First-principles data

the Bethe-Salpeter equation (on r²SCAN's bands, from G0W0's gap) gives molybdic anhydride (MoO3) (Pmc2_1, orthorhombic) (gap: G0W0) a computed photon energy of the first bright exciton (counted from G0W0's gap) of 3.15 eV.
the Bethe-Salpeter equation (on r²SCAN's bands, from G0W0's gap) predicts that monoclinic dysprosium sesquioxide (remark: 4f levels left out) has a computed photon energy of the first bright exciton (counted from G0W0's gap) of 5.98 eV.
the Bethe-Salpeter equation (on r²SCAN's bands, from G0W0's gap) gives BaMgSnWO6 (R3m, rhombohedral) a computed photon energy of the first bright exciton (counted from G0W0's gap) of 3.51 eV.
the Bethe-Salpeter equation (on r²SCAN's bands, from G0W0's gap) predicts that NaZn2(HPO4)(PO4) (P-1, triclinic) has a computed photon energy of the first bright exciton (counted from G0W0's gap) of 7.04 eV.